Computed values

r²SCAN+rVV10 predicts that MoO2(OH)2·H2O in Pc, No. 7 has a mean Bader charge (Mo) of 2.86 e, a mean Bader charge (O) of -1.08 e and a mean Bader charge (H) of 0.64 e.
r²SCAN+rVV10 gives germanium(II) oxide in Imm2, No. 44 a mean Bader charge (Ge) of 1.30 e and a mean Bader charge (O) of -1.30 e.
r²SCAN+rVV10 predicts that GeAsP in P1, No. 1 has a mean Bader charge (Ge) of 0.32 e, a mean Bader charge (As) of -0.06 e and a mean Bader charge (P) of -0.25 e.
DFT (r2SCAN) gives Y3Co4Al4 in I-43m a mean Bader charge (Y) of 1.55 e, a mean Bader charge (Co) of -2.06 e and a mean Bader charge (Al) of 0.90 e.
DFT (r2SCAN) gives G-phase Ni16Cr6Si7 a mean Bader charge (Cr) of 0.83 e, a mean Bader charge (Ni) of -0.49 e and a mean Bader charge (Si) of 0.41 e.
DFT (r2SCAN) gives RuBi12O20 in I23, No. 197 a mean Bader charge (Bi) of 1.88 e, a mean Bader charge (Ru) of 1.63 e and a mean Bader charge (O) of -1.21 e.
DFT (r2SCAN) gives PtNaF5 in C2/c, No. 15 a mean Bader charge (Na) of 0.92 e, a mean Bader charge (Pt) of 2.07 e and a mean Bader charge (F) of -0.60 e.
DFT (r2SCAN) gives In8Ir2Ba in C2/m, No. 12 a mean Bader charge (Ba) of 1.16 e, a mean Bader charge (Ir) of -1.30 e and a mean Bader charge (In) of 0.18 e.